According to DFT (r2SCAN), cubic Ba3 In4 Ir4 (I-43m, #217) has a volume of 25.9 Å^3/atom. At the DFT (r2SCAN) level, HfRhPtZn (F-43m) shows a volume of 15.7 Å^3/atom.